Computed values

compound & case & method & remark & result \\
\hline
a rearranged form of amorphous InGaZnO4 with OH, after replacing 1.7 OH per nm² by Br & 1.16 nm² cell & r²SCAN+rVV10 & from a provisional projection; one patch of a glass that a learned potential made & pre-modification mean ICOHP of the back bonds to O that survive, at surface In that becomes bonded to 1 added Br -3.20 eV; bond-averaged ICOHP for intact back bonds from surface In with 1 added Br to neighboring O, after modification -3.12 eV \\
α-Al2O3(0001) (initially bare) at a coverage of 15.3 HF/nm² & simulation cell with a 1.37 nm² cross-section parallel to the surface & r²SCAN+rVV10 & a rebuilt layer, which a real surface needn't reach; from a provisional projection & pre-modification mean ICOHP of the back bonds to O that survive, at surface Al that becomes bonded to 3 added F -6.94 eV; bond-averaged ICOHP for intact back bonds from surface Al with 3 added F to neighboring O, after modification -5.28 eV \\
hydroxylated monoclinic HfO2(001) with 7.6×10¹⁴ bridging OH/cm², after adsorbing 7.6×10¹⁴ HCl/cm² & simulation cell with a 1.05 nm² cross-section parallel to the surface & r²SCAN+rVV10 & from a provisional projection & pre-modification mean ICOHP of the back bonds to O that survive, at surface Hf that becomes bonded to 1 added Cl -5.05 eV; bond-averaged ICOHP for intact back bonds from surface Hf with 1 added Cl to neighboring O, after modification -4.53 eV \\
pristine monoclinic ZrO2(-111) slab after swapping 5.3 O atoms per nm² for 2 Br atoms each & simulation cell with a 1.33 nm² cross-section parallel to the surface & r²SCAN+rVV10 & a rebuilt layer, which a real surface needn't reach; from a provisional projection & pre-modification mean ICOHP of the back bonds to O that survive, at surface Zr that becomes bonded to 1 added Br -4.11 eV; bond-averaged ICOHP for intact back bonds from surface Zr with 1 added Br to neighboring O, after modification -4.14 eV \\
α-cristobalite SiO2(101) with 4.9 single silanols per nm², after replacing 3.7 OH per nm² by Cl & 1.63 nm² cell & r²SCAN+rVV10 & from a provisional projection & pre-modification mean ICOHP of the back bonds to O that survive, at surface Si that becomes bonded to 1 added Cl -8.98 eV; bond-averaged ICOHP for intact back bonds from surface Si with 1 added Cl to neighboring O, after modification -8.88 eV \\
HCl-adsorbed rutile TiO2(110) (surface density 0.9 HCl nm⁻², no preadsorbed species) & simulation cell with a 1.15 nm² cross-section parallel to the surface & r²SCAN+rVV10 & from a provisional projection; sensitive to the slab's thickness & pre-modification mean ICOHP of the back bonds to O that survive, at surface Ti that becomes bonded to 1 added Cl -4.71 eV; bond-averaged ICOHP for intact back bonds from surface Ti with 1 added Cl to neighboring O, after modification -3.85 eV \\
MgO(100) slab with 8.5 HF per nm² adsorbed on its originally bare surface & simulation cell with a 1.41 nm² cross-section parallel to the surface & r²SCAN+rVV10 & a rebuilt layer, which a real surface needn't reach; from a provisional projection & pre-modification mean ICOHP of the back bonds to O that survive, at surface Mg that becomes bonded to 1 added F -1.39 eV; bond-averaged ICOHP for intact back bonds from surface Mg with 1 added F to neighboring O, after modification -1.39 eV \\
restructured bare (010) surface of β-Ga2O3 following adsorption of 7.3 hydrogen atoms per square nanometer & simulation cell with a 1.37 nm² cross-section parallel to the surface & r²SCAN+rVV10 & a rebuilt layer, which a real surface needn't reach; from a provisional projection & pre-modification mean ICOHP of the back bonds to O that survive, at surface Ga that becomes bonded to 1 added H -5.19 eV; bond-averaged ICOHP for intact back bonds from surface Ga with 1 added H to neighboring O, after modification -4.98 eV \\
surface formed by adsorbing H atoms on bare bixbyite In2O3(111) at an areal density of 13.5 nm⁻² & simulation cell with a 1.78 nm² cross-section parallel to the surface & r²SCAN+rVV10 & a rebuilt layer, which a real surface needn't reach; electrons probably enter the slab's conduction band, so it's sensitive to the cell and method; from a provisional projection & pre-modification mean ICOHP of the back bonds to O that survive, at surface In that becomes bonded to 1 added H -3.75 eV; bond-averaged ICOHP for intact back bonds from surface In with 1 added H to neighboring O, after modification -3.29 eV \\